Crystal  Case  Method  Remark  E<sub>b</sub> for Fermi level at the host's own trapped hole's level (positive means attraction) [eV]
baddeleyite-type hafnium(IV) oxide  defect pair of a Ca-for-Hf substitution and a W-for-Hf substitution  HSE06 hybrid DFT  the host may rearrange around Ca_Hf–W_Hf(+3); the host may rearrange around Ca_Hf(0)  0.38